vdW-DF-cx predicts that SnO₂ (P4₂/nmc, no. 137) has a calculated energy gap of 0.50 eV. When SnO2 (phase not stated) is measured, the band gap is 3.6 eV (bulk, approximate). DFT-LDA predicts that PbMg3Se2Te2 (Amm2) has a ΔEf of -0.78 eV/atom. r²SCAN gives W (Pm3̄n, no. 223) ((001)-plane biaxial strain: +0.75%) (remark: without LO-TO splitting) a top zone-centre optical mode of 248 cm⁻¹. GGA-PBEsol gives YScAg₄ (C2/m, no. 12) an a-axis lattice constant of 9.620 Å, a unit-cell edge length b of 3.589 Å, a lattice parameter c of 7.208 Å, a density of 8.117 g/cm3, a mean nearest-neighbour distance of 2.891 Å and a β (conventional cell) of 111.7 degrees. WC predicts that LiAuH₂ (R3̄m, no. 166) (uniaxial [0001] strain of +3%) has a volume of 10.5 Å³ per atom. GGA-PBEsol gives LaPO3 (R3m) an ε(0) of 11.8. PET-OMat-S (machine-learned potential) gives Ga2CrN3 (C2/m) a bulk modulus B of 212 GPa. GGA-PBEsol gives ZrNi₄Ag (F4̄3m, no. 216) (+2.4% biaxial strain in (001), no Poisson relaxation) a calculated energy gap of 0.00 eV.